DFT results

- ZrV2W3Si3 (Amm2): LAK (remark: doubtful: it includes the strain energy of another functional's geometry) energy of mixing from ZrWSi and VWSi in the P-62m structure 39.04 meV/atom